BaOCNI (Pnma), p-type transport by HSE06 with spin–orbit coupling -> Seebeck coefficient S at room temperature and doping concentration 1e+18 cm⁻³ 622 μV/K, Seebeck coefficient S at room temperature and doping concentration 1e+19 cm⁻³ 424 μV/K, Seebeck coefficient S at room temperature and doping concentration 1e+20 cm⁻³ 233 μV/K, Seebeck coefficient S at room temperature and doping concentration 1e+21 cm⁻³ 62 μV/K
ZnBa2P2 (Ibam), at 600 K by r2SCAN+rVV10 -> 3rd-order/2nd-order force ratio in percent for thermal displacements with classical statistics 29, percentage contribution of four-phonon processes to the scattering of heat-carrying phonons 10, off-diagonal contribution to lattice thermal conductivity in percent 14